Simulation summary

Within HSE, Ag4Cu3 [I4mm] is found to have a mean density of states in a window of roughly ±0.4 eV centred on EF of 0.233 states/eV per atom.
Within GGA-PBEsol, tetragonal Ga₇FeN [I4mm] is found to have a mean density of states in a window of roughly ±0.4 eV centred on EF of 0.560 states/eV per atom, an electron spin polarization in an energy window around EF of -33.04 % and a highest spin moment of any atom of 2.389 μ_B.
Within MS-B86bl, Zn-site In in hexagonal BaPtZn [P6₃/mmc] (1 out of 12) is found to have a mean density of states in a window of roughly ±0.4 eV centred on EF of 0.457 states/eV per atom.
Within HSE, Te-site Br in rhombohedral La₂BiTe [R3̄m] (1 out of 7) is found to have a mean density of states in a window of roughly ±0.4 eV centred on EF of 0.393 states/eV per atom.
Within TM, a neutral Ta-on-Te antisite defect (2-fold site) in orthorhombic TaTe₅ [Cmcm] (simulation box of 36 atoms) is found to have a mean density of states in a window of roughly ±0.4 eV centred on EF of 0.437 states/eV per atom.
Within GGA-PBEsol, P substituting for Ge (site 4 of 4) in Sn5Ge7 [P2] (1 in 14) is found to have a mean density of states in a window of roughly ±0.4 eV centred on EF of 0.172 states/eV per atom.
Mg2Au3AgHg3 [Cm] was studied in GGA-PBEsol, where its mean density of states in a window of roughly ±0.4 eV centred on EF equals 0.245 states/eV per atom.
Au-site Ni in tetragonal Mg₂AuSn [P4/mmm] (1 out of 8) was studied in GGA-PBEsol (remark: doubtful), where its mean density of states in a window of roughly ±0.4 eV centred on EF equals 0.335 states/eV per atom.
Substitutional Ti in cubic V [Im3̄m] (12.5% Ti doping) was studied in BLYP, where its mean density of states in a window of roughly ±0.4 eV centred on EF equals 1.851 states/eV per atom.
Within HSE, Zr-site Nb in tetragonal Zr₂IrCo [P4/mmm] (1 out of 16) (remark: not the ground state) is found to have a mean density of states in a window of roughly ±0.4 eV centred on EF of 0.404 states/eV per atom, an electron spin polarization in an energy window around EF of 37.99 %, a net spin magnetization integrated over the cell of 15.79 μ_B and a highest spin moment of any atom of 1.918 μ_B.
Within HSE, a neutral missing Ag atom (4-fold site) in rhombohedral BaMg₂Ag₄Zn [R3̄m] (simulation box of 32 atoms) is found to have a mean density of states in a window of roughly ±0.4 eV centred on EF of 0.377 states/eV per atom.
orthorhombic Ag₄Zn₈Ga [Pmm2] was studied in r²SCAN, where its mean density of states in a window of roughly ±0.4 eV centred on EF equals 0.259 states/eV per atom.
A neutral missing vanadium atom (9-fold site) in tetragonal V₃Te₂ [I4/mmm] (simulation box of 25 atoms) was studied in HSEsol, where its mean density of states in a window of roughly ±0.4 eV centred on EF equals 0.518 states/eV per atom.
Within GGA-PBEsol, Hf-site Cr in rock-salt HfC (1 out of 16) is found to have a mean density of states in a window of roughly ±0.4 eV centred on EF of 0.230 states/eV per atom, an electron spin polarization in an energy window around EF of 35.67 % and a highest spin moment of any atom of 1.725 μ_B.
NbW4CrN6 [P-6m2] was studied in GGA-PBEsol (remark: not the ground state), where its mean density of states in a window of roughly ±0.4 eV centred on EF equals 0.576 states/eV per atom, its electron spin polarization in an energy window around EF equals 7.19 % and its highest spin moment of any atom equals 0.406 μ_B.
Within r2SCAN+SOC, a neutral missing Nb atom (site 1 of 2) in monoclinic Nb₂Mo₄IrAl [Pm] (simulation box of 32 atoms) is found to have a mean density of states in a window of roughly ±0.4 eV centred on EF of 0.864 states/eV per atom.
Within HSE03, a neutral missing As atom in orthorhombic Sc₇As₂Te₂ [Imm2] (simulation box of 33 atoms) (remark: doubtful: the average over energy may be far from the value at the Fermi level itself, and can even change the other way) is found to have a mean density of states in a window of roughly ±0.4 eV centred on EF of 0.739 states/eV per atom.
Within r2SCAN+rVV10, rhombohedral TiTaV₂O₆ [R3] is found to have a mean density of states in a window of roughly ±0.4 eV centred on EF of 0.353 states/eV per atom, an electron spin polarization in an energy window around EF of -18.50 % and a highest spin moment of any atom of 2.128 μ_B.
tetragonal Pb₆Cd₂TeSSe₆ [I4mm] was studied in WC, where its mean density of states in a window of roughly ±0.4 eV centred on EF equals 0.082 states/eV per atom.
Pt substituting for Os in ThOs2 [Fd-3m] (1 in 16) was studied in r2SCAN+rVV10, where its mean density of states in a window of roughly ±0.4 eV centred on EF equals 0.896 states/eV per atom.
Within HISS+SOC, trigonal W₂MoSiC₄ [P3m1] is found to have a mean density of states in a window of roughly ±0.4 eV centred on EF of 0.349 states/eV per atom.
Within GGA-PBEsol, a neutral Si interstitial in orthorhombic Sn₃Ge₃Si [Imm2] (simulation box of 28 atoms) is found to have a mean density of states in a window of roughly ±0.4 eV centred on EF of 0.208 states/eV per atom.
orthorhombic CaPtAl₃ [Fmm2] was studied in BLYP, where its mean density of states in a window of roughly ±0.4 eV centred on EF equals 0.460 states/eV per atom.
tetragonal Sr₂ZnReO₆ [I4/m] was studied in GGA-PBEsol, where its mean density of states in a window of roughly ±0.4 eV centred on EF equals 0.409 states/eV per atom, its electron spin polarization in an energy window around EF equals 54.80 % and its highest spin moment of any atom equals 0.732 μ_B.